B2HfO5 (space group P21/c)
functional: r2SCAN+rVV10
isotropic shear modulus: 150 GPa
isotropic Young's modulus: 374 GPa
isotropic Poisson's ratio: 0.245
elastic constant C11: 426 GPa
elastic constant C12: 150 GPa
elastic constant C13: 114 GPa